crystal & functional & distance to the closest Re atom at the foot of the step [Å] & AIM atomic charge at the step's foot [e] & absolute value of the Hirshfeld magnetic moment at the step's foot [μB] \\
\hline
one adsorbed tantalum atom at a step with a triangular microfacet (B type) on the (0001) surface of rhenium & r2SCAN+rVV10 & 2.50 & 0.75 & 0.00 \\